DFT results

| formula | space group | system | functional | result |
|---|---|---|---|---|
| Ti$_{2}$NbRu$_{4}$Al | R$\bar{3}$m, no. 166 | +1.6% biaxial strain in the (11-20) plane, other dimensions held | GGA-PBE | DOS near E$_{F}$ (about ±0.2 eV) 0.170 states/eV per atom; elastic strain energy 10.32 meV/atom; ⟨σ$_{∥}$⟩ (tension positive) 7.447 GPa |
| ordered W$_{0.5}$Mo$_{0.5}$O$_{2}$ | Cm, no. 8 | at 2 GPa | PBE+D3(BJ) | directionally averaged hole effective mass (harmonic mean) 0.449 m₀ |
| Ti$_{2}$SiV | P4/mmm, no. 123 | - | GGA-PBEsol | DOS near E$_{F}$ (about ±0.2 eV) 1.047 states/eV per atom |
| hexagonal-diamond Ge | P63/mmc | started as lonsdaleite | HSE06 | theoretical electronic band gap 0.00 eV |
| Nb5S8 | - | sheet, +3.2% biaxial strain in its plane | r²SCAN | DOS near E$_{F}$ (about ±0.2 eV) 0.418 states/eV per atom |
| β-cristobalite SiO$_{2}$ | I$\bar{4}$2d, no. 122 | +0.5% biaxial strain in the (001) plane | GGA-PBE | out-of-plane strain normal to (001) -0.199 % |
| WCr3O8 | Cmmm | -0.8% biaxial strain in the (001) plane | GGA-PBEsol | V/N 9.9 A^3/atom |
| WHfS2Se2 | P3m1 | - | vdW-DF-cx | theoretical electronic band gap 0.00 eV |